crystal	symmetry	system	functional	result
AlGaAsSb(112̄0)	P3m1	6.3 Å film	HSE06 hybrid DFT	E_vac − E_VBM 5.46 eV
Ge₂Si₅	R3m	substitutional aluminum impurity at the silicon site (site 4 of 10), 1 in 30	PET-OMat-S (machine-learned potential)	substitution energy 0.46 eV